First-principles data

| Crystal | Symmetry | System | Theory | Remark | Formation enthalpy [eV] |
|---|---|---|---|---|---|
| triclinic In2Ga2AsSb3 | P1 | v_Ga (q = 0) (next to 4 Sb), 32-atom supercell, elemental reference states | r2SCAN+D4 | doubtful: it includes the strain energy of another functional's geometry | 2.51 |
| HfZrTiN3 | Imm2 | neutral Hf vacancy, 30-atom cell, from the pure elements | PBE | - | 2.36 |
| LaAlSi | I41md | neutral Al-on-La antisite, 30-atom cell, from the pure elements | PET-OMAD-S (machine-learned potential) | - | 2.50 |
| monoclinic hafnium zirconium vanadium nitride Hf2Zr3VN6 | C2 | Va_Zr (q = 0) (site 1 of 3), 36-atom supercell, elemental reference states | PBE | doubtful: it includes the strain energy of another functional's geometry | 2.25 |
| CsK3Cl4 | Pm-3m | neutral Cl vacancy (next to 6 K), 32-atom cell, from the pure elements | PBE+D3 | doubtful: it includes the strain energy of another functional's geometry | 4.72 |
| hexagonal scandium tantalum nitride ScTaN2 | P63/mmc | v_Sc (q = 0), 32-atom supercell, elemental reference states | SevenNet-0 (machine-learned potential) | - | 4.26 |
| orthorhombic In2Ga2P3As | Pmm2 | In_As (q = 0), 32-atom supercell, elemental reference states | SCAN | doubtful: it includes the strain energy of another functional's geometry | 2.22 |
| MgZn4Te5 | Cm | neutral Te vacancy (site 4 of 5), 30-atom cell, from the pure elements | MACE-MPA-0 (machine-learned potential) | - | 2.91 |
| monoclinic SnGe2N4 | P21/m | v_Ge (q = 0) (site 1 of 2), 28-atom supercell, elemental reference states | r2SCAN | - | 8.97 |
| rhombohedral lanthanum bismuth gallium oxide LaBiGa2O6 | R3 | v_Ga (q = 0) (site 2 of 2), 30-atom supercell, elemental reference states | PBE | - | 6.51 |
| monoclinic InGaO3 | C2/m | v_O (q = 0) (site 1 of 3), 30-atom supercell, elemental reference states | PBE+D3 | doubtful: it includes the strain energy of another functional's geometry | 3.84 |
| rhombohedral B2NP | R3m | v_N (q = 0), 28-atom supercell, elemental reference states | LDA | doubtful | 2.58 |